{"formula": "Si9C7", "sg": "No. 156", "xc": "r2SCAN+rVV10", "ΔEf [eV per atom]": 0.5}
{"formula": "In5B2P5As2", "sg": "Imm2", "xc": "r2SCAN meta-GGA", "ΔEf [eV per atom]": -0.1}